We ran r²SCAN+rVV10 on Y3Sb2S in P-3m1 and found that its dNN(Y–S) is 2.87 angstrom and its dNN(Y–Sb) is 3.03 angstrom.

We ran r²SCAN+U on RbNpTiO5 in C2/c and found that its dNN(Ti–O) is 1.80 angstrom, its dNN(Np–O) is 2.08 angstrom and its dNN(Rb–O) is 2.75 angstrom.